First-principles data

Within HSE06 ΔSCF on r2SCAN+rVV10 geometries, a Hf atom (in Cl2HHfO; bonded to O and 2 Cl, and to 3 O of the surface) of the adsorbed product of the step O-HfCl3* + H2O → O-HfCl2(OH)* + HCl (earlier: HfCl4 binds at O-H and loses Cl as HCl) on hydroxylated monoclinic HfO2(-111) surface (2.3 terminal OH/nm², 2.3 bridging OH/nm²) (adsorbed at an areal density of 0.76/nm²) (remark: its lab check passed, but had no case like this; the product may have lower forms; less sure for a transition metal in a compound) is found to have a Hf 4f7/2 relative binding energy (substrate line set to zero) of 0.56 eV.

An O atom (bonded to 1 Si at 1.68 Å, 1 Ga at 1.90 Å and 1 Zn at 2.07 Å; bonded to the added Si; 3.7 Å into the amorphous InGaZn4O7 from the interface) at Si on Zn's site with added H (charge +3; 2.3 Å into the amorphous InGaZn4O7 from the interface) in a stack of a-Al2O3-coated a-InGaZn4O7 was studied in HSE (remark: one small model of the interface; includes a wider rearrangement of the stack), where its IAO partial charge on O in the ground state equals -0.95 e.

an interstitial O2 molecule in amorphous InGaZnO4 (cooled at 3 K/ps) (at a site beside a void where it rests at charge 0 as a triplet O2 molecule, with O bonded to no metal, and O bonded to no metal) was studied in r²SCAN (remark: a learned potential made the glass; not checked against measurements, and a related check on crystals missed; one site in one model; includes a lasting rearrangement of the glass), where its (2-/0) thermodynamic transition level below the conduction band edge equals 0.07 eV, its (-/0) thermodynamic transition level below the conduction band edge equals 0.17 eV and its (2-/-) thermodynamic transition level below the conduction band edge equals -0.04 eV.

splitting of cyclo[CH(SiI3)CHCHCHCH]* into cyclopentadienyl* and SiI3* on C54-type TiSi2(111) with Si termination was studied in harmonic transition-state theory on optB88-vdW//rev-vdW-DF2 (remark: the same calculation in rev-vdW-DF2 missed its lab check on barriers; a lower path, on which other bonds change too, may exist), where its decadic logarithm of the forward rate coefficient in s⁻¹ at 200 °C equals 5.5, its decadic logarithm of the forward rate coefficient in s⁻¹ at 300 °C equals 7.1, its decadic logarithm of the forward rate coefficient in s⁻¹ at 400 °C equals 8.3 and its log₁₀ of the surface reaction probability per collision from the gas phase at 300 °C equals -3.2.

the aqueous species CdCl4²⁻ (tetrahedral, spin multiplicity 1) was studied in ωB97M-V/SMD//B3LYP-D4 with no outer waters, where its highest occupied molecular orbital (HOMO) energy equals -9.589 eV, its LUMO energy (may be a diffuse state) equals 0.928 eV, its implicit-solvent free energy of solvation equals -680.6 kJ/mol and its electric dipole moment μ (centre-of-mass origin) equals 0.05 D.

IrGe (Pnma) (r2SCAN-relaxed structure, b < a < c) was studied in r2SCAN with spin–orbit coupling, where its average Fermi velocity equals 5.40 ×10⁵ m/s.

conversion of the ring species cyclo[C(CHCH)CCCHCH]* to cyclo[C(CHC)CCCHCH]* with release of H* onto Ru(10-15) was studied in r2SCAN+rVV10//rev-vdW-DF2 (remark: not checked against measurements), where its ΔEr (each adsorbed species calculated separately) equals -0.21 eV.

Within HSE, the O self-interstitial next to an interstitial H atom in low quartz (silica) (charge 0, spin 1/2, about C1 symmetry, nucleus: Si with 4 O at 1.59 to 1.63 Å, 3.14 Å from the atom with the most spin) (remark: the isotropic part lacks core polarization) is found to have an isotropic part of the ²⁹Si hyperfine tensor of 2.00 MHz and a ²⁹Si anisotropic hyperfine parameter b (with A∥ = a + 2b) of 0.34 MHz.